Simulation summary

ZrTi2S2Se4 (space group P3m1); MS2; density of states within about 0.2 eV of the Fermi level: 0.117 states/eV per atom
black P (space group Cmce), -2.25% uniaxial strain along [100], other dimensions held; LDA (VWN); density of states within about 0.2 eV of the Fermi level: 0.043 states/eV per atom
NbNi4Ga (space group C2/m), -2% biaxial strain in the (010) plane; HSE06 (remark: doubtful: it relaxed to a cell whose proportions differ from the given one's by over 8%); density of states within about 0.2 eV of the Fermi level: 0.478 states/eV per atom; energy relative to the unstrained cell: 3.417 meV/atom; mean in-plane stress, positive in tension: -1.972 GPa
Cu3Au-type Ni3Mn, on the lattice of Ni3Pd; LAK; density of states within about 0.2 eV of the Fermi level: 0.484 states/eV per atom; spin polarisation near the Fermi level: -48.47 %; largest spin moment on one atom: 3.796 μB [measured: unstrained Ni3Mn (Pm-3m): ordered moment = 3.2 μB (for Mn, ordered alloy)]
Ti3AgGa2 (space group P4/mmm); r²SCAN; density of states within about 0.2 eV of the Fermi level: 0.851 states/eV per atom
Mo2TaVC4 (space group R-3m), on the lattice of Ti2TaVC4; r2SCAN+SOC; density of states within about 0.2 eV of the Fermi level: 0.517 states/eV per atom
HgTe (space group P6_3/mmc), on the lattice of PbTe; LDA; density of states within about 0.2 eV of the Fermi level: 0.678 states/eV per atom; mean Fermi velocity: 4.573 10⁵ m/s
YPt4Ag (space group F-43m); HSE06; density of states within about 0.2 eV of the Fermi level: 0.508 states/eV per atom
Ag5Sn (space group C2); mBEEF; density of states within about 0.2 eV of the Fermi level: 0.278 states/eV per atom
In3Ga2P3Bi2 (space group R3m), on the lattice of In3Ga2P3Sb2; LDA; density of states within about 0.2 eV of the Fermi level: 0.137 states/eV per atom
Pt2B (space group P6_3/mmc), +2.25% shear strain between [0001] and [11-20]; PBEsol; density of states within about 0.2 eV of the Fermi level: 0.579 states/eV per atom; energy relative to the unstrained cell: -0.070 meV/atom; shear stress: -0.017 GPa
Au2GeSb (space group R-3m); r²SCAN; density of states within about 0.2 eV of the Fermi level: 0.421 states/eV per atom; mean Fermi velocity: 11.01 10⁵ m/s; Drude plasma energy (mean over directions): 9.039 eV; Drude plasma energy (in the basal plane): 9.242 eV; Drude plasma energy (along c): 8.617 eV; resistivity times mean free path, ρλ (mean over directions): 8.028 10⁻¹⁶ Ω m²